Calculated properties

r2SCAN with HSE06 band edges run on calcium orthogermanate (Pnma), substitutional antimony on the germanium site (Sb_Ge) finished: no. of unpaired electrons for defect charge +1 = 0.00, no. of unpaired electrons for defect charge 0 = 1, no. of unpaired electrons for defect charge -1 = 0.00
DFT-HSE06 run on tetradymite-type Sb2Te2Se (R-3m), (01-18) surface, ending in Te over Sb, from the bulk band edges finished: electron affinity = 4.29 eV